Relaxed structures from a DFT study of Zn on Al's site near the interface of amorphous Al2O3 on amorphous InGa3Zn2O8

They can include metastable forms and reference structures, such as a clean host or a free molecule. Learned potentials proposed many of the starting structures, and made any amorphous part.

A periodic cell (Al103Ga60In20O316Zn41, charge -1), relaxed in HSE06:
540
Lattice="11 11 0 -11 11 0 0 0 25.3497" pbc="T T T"
O -3.177 9.359 0.226
O 7.874 9.369 0.24
Ga -2.624 14.908 0.221
Ga -2.679 3.937 0.284
O 0.222 9.921 0.251
O 0.275 20.889 0.307
In 2.519 14.9 0.392
In 2.508 3.903 0.46
O -5.427 7.201 0.699
Zn -3.591 11.284 0.659
Zn 7.55 11.297 0.727
Zn -7.436 11.689 0.673
Zn 3.576 11.696 0.661
Ga -1.462 9.092 0.942
Ga 5.525 16.246 0.948
Ga -1.418 20.073 0.94
O 5.844 7.192 0.967
Ga 3.246 7.332 1.022
Ga -5.453 16.244 0.961
Ga 3.444 18.332 0.983
O 3.683 5.513 1.089
O 3.674 16.46 1.131
O -2.104 5.49 1.215
In -0.091 6.172 1.2
O 1.4 7.723 1.177
O -5.263 14.151 1.212
O 5.798 14.177 1.21
O -2.033 16.453 1.17
In -0.019 17.186 1.244
O 1.523 18.715 1.187
O -2.014 13.826 1.597
Zn -0.067 13.884 1.648
O -2.056 2.856 1.656
Zn -0.104 2.854 1.72
O 3.237 10.141 1.731
O 0.33 11.981 1.723
O -8.062 13.296 1.702
O 2.956 13.312 1.668
O 0.323 0.967 1.783
O -7.729 10.131 1.759
Zn -9.567 9.683 1.912
Zn 1.379 9.838 1.866
O -2.054 10.541 2.146
O 8.97 10.517 2.177
O -4.759 11.343 2.217
O 6.288 11.342 2.208
O 0.73 4.489 2.336
O -1.148 7.802 2.339
O 0.748 15.476 2.346
O -1.129 18.782 2.338
Ga -4.984 13.092 2.635
Ga 6.045 13.084 2.622
O 3.886 7.834 2.71
O -5.026 5.523 2.784
Zn -2.704 6.442 2.829
O -7.08 7.822 2.761
O -5.025 16.437 2.81
Zn -2.689 17.396 2.787
Ga 5.618 7.271 3.11
O -3.778 8.016 3.11
Ga -0.753 11.402 3.123
Ga 10.271 11.357 3.177
Zn -2.364 3.701 3.313
Ga -5.404 7.294 3.333
O 7.28 7.959 3.291
Zn -2.321 14.647 3.272
Ga 3.812 9.881 3.438
Ga -7.156 9.885 3.467
In -3.728 10.018 3.485
In 7.276 9.983 3.499
Ga -8.196 13.013 3.484
Ga 2.819 13.033 3.452
O 0.345 9.865 3.586
O 0.367 20.819 3.617
O 0.979 6.746 3.907
Ga -0.265 8.089 3.95
O -3.734 13.432 3.948
O -6.368 13.53 3.89
O 4.645 13.545 3.855
Zn 4.769 15.578 3.906
O 0.942 17.726 3.895
O 7.253 13.447 3.975
Zn -6.229 15.574 3.962
Ga -0.305 19.067 3.975
Ga 1.242 4.835 4.079
O 2.836 11.37 4.12
Ga 1.255 15.821 4.082
O -8.143 11.352 4.164
O -1.005 1.824 4.309
Zn 2.856 7.125 4.324
O -1.012 12.842 4.283
O -2.293 16.203 4.316
Zn 2.792 18.138 4.299
O -2.327 5.253 4.352
O -5.593 9.756 4.407
O 5.384 9.794 4.372
O 1.717 2.948 4.584
O 1.754 13.961 4.579
O 3.077 5.173 4.681
O 3.099 16.212 4.671
O 5.027 7.209 5.036
O -8.051 8.911 5.031
O 2.924 8.941 4.998
O -2.389 10.675 4.964
O 8.619 10.671 4.969
Zn -9.41 10.323 5.134
Zn 1.572 10.356 5.108
O -5.87 7.216 5.158
Ga -2.708 12.515 5.224
Ga 8.303 12.516 5.231
O -0.954 8.03 5.628
Ga -5.535 13.443 5.586
Ga 5.489 13.457 5.553
O 5.897 15.265 5.627
O -5.101 15.244 5.661
O -0.965 19.017 5.654
O 0.51 4.705 5.825
O 0.523 15.7 5.827
Zn -0.291 2.905 5.866
Ga 4.601 8.849 5.912
Zn -0.311 13.919 5.868
Ga -6.398 8.844 5.976
O -4.365 12.152 6.138
O 6.641 12.158 6.133
In -3.193 15.966 6.21
In -3.205 4.976 6.253
Zn 4.818 5.921 6.399
Zn 4.794 16.855 6.419
O -2.247 2.855 6.519
In 2.441 3.877 6.511
O -2.246 13.841 6.511
In 2.437 14.862 6.516
Zn -0.261 6.343 6.585
Zn -0.255 17.333 6.603
In -1.884 9.569 6.709
In 9.117 9.572 6.718
O 0.575 10.299 6.707
O 4.048 13.446 6.728
O 0.577 21.3 6.72
O -6.976 13.433 6.751
O -6.463 10.429 7.001
O 4.536 10.43 6.965
O -3.903 9.168 7.242
O 7.098 9.177 7.233
Ga -4.695 10.807 7.399
Ga 6.297 10.81 7.379
O 0.964 2.484 7.46
O -1.814 5.739 7.492
O 1.328 7.057 7.486
O 0.953 13.479 7.452
O -1.811 16.701 7.475
O 1.328 18.065 7.48
O -4.684 17.036 7.634
O 3.651 5.097 7.722
O -4.699 6.01 7.66
O 4.228 8.036 7.741
O 3.617 16.086 7.742
O -6.78 8.037 7.79
Ga 0.859 8.75 7.779
Zn -9.5 11.61 7.777
Zn 1.49 11.61 7.764
Ga 0.856 19.753 7.795
O -2.143 11.252 8.104
O 8.873 11.257 8.108
Ga 4.439 12.918 8.436
O -0.881 8.838 8.474
Ga -6.565 12.918 8.459
In -2.964 13.212 8.497
In 8.045 13.209 8.499
O -0.887 19.829 8.477
Ga 3.863 9.768 8.629
Zn 2.878 6.699 8.704
Ga -7.139 9.772 8.675
O -4.882 12.163 8.712
O 6.12 12.162 8.7
Zn 2.866 17.694 8.707
In -4.821 7.82 8.784
In 6.179 7.829 8.768
O -8.96 9.511 8.928
O 2.05 9.502 8.911
O -7.851 11.724 8.889
O 3.148 11.725 8.859
Ga -5.575 15.838 8.906
Ga 5.448 15.828 8.949
O -3.895 14.995 9.023
O -3.872 3.99 9.051
Ga 0.378 2.749 9.228
Ga 0.367 13.743 9.222
Zn -2.235 16.128 9.245
Zn -2.207 5.124 9.257
O -1.342 3.222 9.55
O -1.353 14.217 9.544
O -5.514 9.698 9.629
O 5.474 9.701 9.607
O 4.487 14.294 9.643
O 0.264 0.883 9.716
O 0.262 11.875 9.702
O -6.52 14.303 9.651
Ga -1.404 10.951 9.808
Ga 9.599 10.959 9.816
O 1.603 14.957 9.849
O 1.606 3.964 9.863
O 4.849 6.301 9.948
Ga -1.497 7.915 9.927
Ga -1.506 18.912 9.931
O -6.127 6.29 9.974
O -3.216 7.324 9.98
O -3.224 18.312 9.967
Zn 1.942 11.036 10.348
O -0.938 6.243 10.393
Zn -9.063 11.045 10.372
O -0.947 17.235 10.382
O 2.11 6.909 10.647
Zn -4.702 11.242 10.573
Zn 6.293 11.246 10.557
O -2.781 12.021 10.576
O 8.219 12.03 10.577
O 2.101 17.904 10.631
Ga 3.083 3.351 10.839
Ga 3.083 14.351 10.824
O -1.202 9.481 10.995
O -1.211 20.483 10.992
In 0.729 5.406 11.218
In 0.721 16.396 11.197
O -8.002 9.791 11.339
O 2.992 9.794 11.338
O -8.547 12.747 11.516
O 2.455 12.743 11.492
In -1.825 2.613 11.692
In -1.829 13.599 11.693
Zn -3.16 17.311 11.744
Zn -3.142 6.324 11.752
Ga 4.437 6.363 11.754
Ga 4.458 17.358 11.775
Ga 2.206 8.28 11.908
Ga 2.21 19.271 11.892
O 3.583 15.656 12.039
O -0.006 3.562 12.082
O -2.805 4.458 12.139
O 3.574 4.662 12.05
O -5.671 12.011 12.076
O 5.335 12.028 12.062
O 0.002 14.538 12.065
O -2.809 15.445 12.124
O -4.907 6.919 12.419
O 6.076 6.922 12.393
Zn -7.306 11.133 12.544
Zn 3.694 11.155 12.517
O -0.689 1.073 12.815
Ga 1.091 1.532 12.803
O -0.688 12.058 12.813
Ga 1.086 12.54 12.778
Ga -1.136 20.103 12.848
Ga -1.13 9.115 12.856
O 3.505 7.461 12.982
O -2.483 7.853 12.975
O 0.641 8.336 13.005
O 3.507 18.461 12.977
O -2.498 18.851 12.953
O 0.638 19.325 12.977
O 0.66 5.664 13.314
O 0.674 16.647 13.29
Ga -4.795 12.847 13.418
Ga 6.208 12.86 13.408
Ga 6.744 8.244 13.535
O -9.013 11.049 13.514
O 1.997 11.066 13.5
Ga -4.241 8.249 13.553
O -2.953 13.091 13.61
O 8.049 13.106 13.612
O -4.989 14.656 13.678
O 6.012 14.667 13.69
Al -3.157 4.095 13.83
O -4.414 10.04 13.796
O 6.576 10.039 13.776
Zn -6.858 15.137 13.785
Al -3.159 15.086 13.82
Al 0.175 15.059 13.841
Zn 4.132 15.131 13.775
Al 0.169 4.071 13.856
O 1.388 2.794 14.042
O 1.408 13.792 14.022
Al 0.73 7.079 14.297
Al 0.73 18.067 14.266
O -1.273 10.035 14.442
O 9.733 10.035 14.427
O -1.454 4.019 14.592
Ga 9.463 11.95 14.573
Ga -1.535 11.954 14.581
O -1.45 14.998 14.561
O -3.474 5.614 14.792
Al -7.233 7.504 14.824
Al 3.772 7.497 14.818
O -3.486 16.617 14.756
O 4.23 5.706 15.029
O 4.228 16.709 15.013
O -5.203 7.615 15.096
O 5.783 7.621 15.083
O -7.581 9.305 15.086
O 3.412 9.299 15.092
Al 2.065 10.488 15.131
O -5.454 12.361 15.127
O 5.541 12.363 15.114
Al -8.949 10.472 15.152
O 2.125 6.813 15.28
Al -4.491 10.845 15.334
Al 6.499 10.843 15.311
O 2.118 17.816 15.264
O -0.645 18.299 15.299
O -0.636 7.307 15.353
O 3.335 3.439 15.526
O 3.338 14.441 15.513
Al -5.097 5.799 15.619
Al -5.089 16.796 15.623
Al -2.203 6.515 15.73
Al -2.208 17.51 15.697
Al 1.524 2.524 15.82
Al 1.525 13.517 15.802
O 0.859 15.301 15.831
Al 2.557 16.139 15.85
O -0.429 1.911 15.882
O 0.853 4.304 15.854
Al 2.564 5.137 15.874
O -2.9 11.381 15.922
O 8.088 11.388 15.901
O -0.4 12.916 15.861
Al -1.01 20.001 15.926
Al -1.012 9.027 15.957
O 0.733 9.685 16.013
O -8.677 11.96 16.04
O 2.365 11.966 16.038
O -2.693 19.238 16.046
O 0.718 20.647 16.022
O -2.699 8.233 16.085
Al -6.154 13.707 16.179
Al 4.845 13.711 16.159
Al -1.123 3.575 16.372
Al -1.111 14.585 16.362
O -5.22 9.799 16.522
O 5.78 9.807 16.513
O -5.107 15.131 16.474
O 5.878 15.137 16.473
Al -4.363 8.22 16.742
Al 6.654 8.224 16.726
Al 4.121 9.346 16.733
Al -6.883 9.352 16.739
O -1.932 5.195 16.92
O -2.803 13.878 16.938
O -1.906 16.201 16.857
O -2.822 2.885 16.962
O -6.899 7.637 16.996
O 4.111 7.641 17.032
O -4.224 17.399 17.137
O -4.242 6.378 17.167
Al -3.566 15.437 17.336
Al -3.605 4.437 17.351
Al -2.946 12.227 17.487
Al 8.061 12.219 17.466
O 2.647 5.297 17.621
O -8.057 10.192 17.613
O 2.993 10.22 17.642
O -6.609 12.914 17.641
O 2.643 16.308 17.593
Al 1.241 9.663 17.734
O 4.43 12.972 17.662
O 1.634 2.58 17.763
O 1.658 13.584 17.75
Al 1.196 20.621 17.758
Al -8.24 12.02 17.904
Al 2.804 12.053 17.902
O -0.727 9.167 18.044
Al 2.942 17.974 18.142
O -0.715 20.132 18.092
O -0.57 3.496 18.191
Al 2.937 6.973 18.163
O 1.491 7.992 18.177
O -0.552 14.497 18.183
O 1.489 18.962 18.239
O -4.363 11.602 18.339
O 6.641 11.628 18.334
Al 1.275 4.338 18.377
O 6.987 8.573 18.429
Al 1.288 15.342 18.358
Al 0.016 1.803 18.511
O -4.075 8.531 18.471
O 9.449 11.812 18.48
O -1.521 11.851 18.468
Al 0.042 12.828 18.519
O 0.234 5.775 18.59
O -10.009 11.217 18.556
O 1.015 11.231 18.572
O 0.23 16.735 18.634
Al -1.433 5.101 18.903
Al -3.652 6.839 18.926
Al -0.158 7.498 18.86
Al -3.636 17.827 18.925
O -1.9 6.907 19.014
O -3.29 15.839 19.005
Al -1.439 16.084 18.988
Al -0.144 18.445 18.976
O -3.372 4.81 19.066
O -1.883 17.909 19.083
Al -5.792 12.519 19.195
Al 5.261 12.587 19.214
Al 9.525 10.232 19.339
Al -1.431 10.288 19.324
Al -4.536 10.045 19.414
Al 6.483 10.066 19.352
O -6.216 9.345 19.602
O 4.842 9.37 19.686
O -7.529 11.918 19.65
O 3.519 11.974 19.655
O 3.466 6.803 19.814
O 3.588 17.781 19.751
O 1.887 4.234 20.116
O -4.913 6.442 20.111
O 6.058 6.599 20.06
O -5.029 13.835 20.109
O 6.111 13.928 20.133
O 2.023 15.241 20.062
O 0.542 1.876 20.221
O 8.033 10.05 20.25
O -2.92 10.109 20.202
O 0.608 12.922 20.229
Al -4.698 4.708 20.549
Al -9.935 11.139 20.457
Al 1.111 11.176 20.466
O -1.12 4.808 20.632
O 0.234 7.683 20.582
Al -5.996 7.838 20.602
O -8.811 9.739 20.589
O 2.252 9.785 20.616
O -5.227 11.407 20.635
O 5.81 11.496 20.634
Zn -4.891 15.729 20.551
Al 4.98 7.855 20.681
Al -7.127 10.468 20.666
Al 3.932 10.541 20.679
O -1.12 15.714 20.722
O 0.29 18.495 20.697
O -0.45 10.378 20.751
Al 3.07 16.494 20.815
O -0.477 21.3 20.752
Al 2.908 5.515 20.874
Al 1.445 14.035 21.243
Al 1.267 3.023 21.281
Al -0.025 6.077 21.38
O 4.492 15.596 21.393
Al 1.808 8.2 21.523
O -4.65 8.647 21.521
Al -4.415 12.843 21.465
Al 6.692 12.842 21.497
Al 1.823 19.152 21.535
O 4.235 4.685 21.613
Al 0.164 16.816 21.562
O 6.239 8.644 21.771
O 1.692 6.28 21.89
O 3.642 8.105 21.944
O -7.304 8.207 21.861
Al -3.305 9.625 21.867
Al 7.672 9.552 21.919
O 1.931 17.259 21.913
O -3.646 4.851 22.039
O 8.378 13.32 22.014
O -2.73 13.364 21.959
Al -2.107 15.211 22.142
Al -1.881 4.187 22.176
O 2.82 13.426 22.239
O -3.692 15.954 22.165
O -9.941 11.381 22.256
O 1.105 11.433 22.265
O -8.354 13.466 22.319
O 0.143 3.703 22.422
O 0.591 14.999 22.399
O 4.021 10.911 22.503
O -7.038 10.95 22.484
Al -0.297 10.225 22.567
Al -0.296 21.157 22.578
O -1.148 6.122 22.716
O -1.826 9.101 22.702
Al -6.878 14.37 22.718
Al 4.244 14.39 22.662
O -1.817 20.036 22.71
O -3.823 11.111 22.855
O 7.193 11.08 22.881
O -5.373 13.429 22.856
O 5.738 13.472 22.856
O -1.028 17.027 22.852
O 0.875 8.863 23.023
Al -8.489 11.813 23.043
Al 2.583 11.816 23.042
O 0.905 19.825 23.046
Al -4.308 5.744 23.427
O -5.873 6.403 23.393
Al -1.704 7.523 23.536
Al -6.711 7.897 23.462
Al -5.562 10.82 23.496
Al 8.514 12.31 23.485
Al -2.504 12.401 23.451
Al -4.336 16.792 23.524
Al 4.282 7.953 23.552
Al 5.475 10.778 23.554
Al -1.647 18.466 23.565
O 5.126 6.479 23.746
O -0.987 11.52 23.837
O 10.02 11.441 23.896
O -1.674 14.727 23.925
O -1.729 3.895 24.048
O -3.352 7.12 24.032
Al 0.081 15.012 24.044
Al 0.035 3.903 24.126
O -5.548 9.146 24.096
O -3.303 18.126 24.084
O 5.425 9.163 24.283
O 4.111 14.486 24.419
O -6.936 14.431 24.479
O 2.964 19.006 24.625
O 2.908 8.061 24.67
O -8.878 11.545 24.702
O 2.129 11.561 24.688
O -4.332 4.597 24.849
Al 1.067 8.427 24.772
Al -5.267 13.576 24.785
Al 5.772 13.592 24.774
Al 1.132 19.389 24.788
O -5.816 11.822 24.929
O 5.159 11.877 24.9
O -3.447 12.917 24.866
O 7.59 12.893 24.887
O -4.303 15.578 24.889
O 0.956 5.116 24.996
O -0.704 7.721 24.985
Al -4.379 8.189 25.034
O 0.974 16.166 25.018
O -0.648 18.714 25.012
O 0.508 2.561 25.142
Al 6.664 8.171 25.108
O 0.556 13.624 25.06
Al 0.411 11.785 25.183
Al 0.418 0.729 25.256
